- orthorhombic Rb₂AuSb [Cmcm, #63]: r²SCAN+rVV10 electrons per atom (filled shells, Rb 4p) 6.0, band centre from the valence band top (filled shells, Rb 4p) -12.14 eV, electrons per atom (filled shells, Au 5d) 9.8, band centre from the valence band top (filled shells, Au 5d) -3.66 eV, electrons per atom (filled shells, Sb 5s) 1.7, band centre from the valence band top (filled shells, Sb 5s) -8.44 eV
- triclinic Rb₆InP₃ [P1, #1]: r²SCAN+rVV10 shifted to the HSE06 gap refractive index at long wavelengths 2.41, electronic permittivity 5.79, refractive index at 589 nm 3.04, birefringence at long wavelengths 0.334, birefringence at 589 nm 0.677, onset of direct absorption at 1 per μm 1.53 eV